First-principles data

Formula, Space group, System, Functional, Remark, Result
CdInPSe, R3m, dysprosium dopant on a cadmium site (Dy_Cd), r2SCAN+rVV10 with HSE06 band edges, 4f levels left out, trap level E_t − E_v (1+/0) 1.35 eV; trap depth E_c − E_t (1+/0) 0.01 eV
(101) CaCu2F8 surface, I422, "F-terminated, with F beneath", r2SCAN, -, "calculated E_g,surf 1.12 eV"
CuAu2F8, P21/c, "Au and Cu on each other's sites, charge: 0", r2SCAN, -, energy cost of swapping two nearby atoms 1.40 eV
scandium sesquiselenide, Fddd, "arsenic dopant on a selenium site (As_Se), 32h site at (0.12, 0.37, 0.21)", r2SCAN with HSE06 band edges, further charges may be stable, trap level E_t − E_v (0/1-) 0.37 eV; trap depth E_c − E_t (0/1-) 1.08 eV